Computed values

Formula & Case & Theory & Remark & Effective correlation energy U_eff at charge state 0 [eV] \\
\hline
H interstitial near the polar-face interfaces of SiO$_{2}$ on 4H-SiC, model 3 & 4.7 Å into the 4H-SiC from interface 2, the C face, (000-1), of 4H-SiC against SiO2, bonded to 1 C at charge +1, bonded to 3 Si at charge -1 & TASK & one site in one model; the same calculation in HSE06 missed its lab check & -1.36 \\